First-principles data

PET-OMAD-S (machine-learned potential) run on Ca1 Se4 Sn3 (Pm-3m) finished: formation energy = -0.85 eV/atom
HSE06+D3(BJ) run on Hf1 S6 Ti1 Zr1 (P312) finished: calculated smallest direct gap = 1.775 eV, hole mass (harmonic mean over directions) = 0.540 m_e, shear modulus (Hill average) = 34.28 GPa, Young's modulus (Hill average) = 82.95 GPa, elastic constant C11 = 159.8 GPa, elastic constant C12 = 31.01 GPa
DFT (PBEsol) run on As4 Ga4 Hg1 S1 (R3m) (remark: doubtful: the gap is so narrow that the bands may be inverted) finished: hole mass (harmonic mean over directions) = 0.052 m_e
DFT (PBEsol) run on ordered GaP0.75Sb0.25 (I-42m) finished: formation energy = -0.30 eV/atom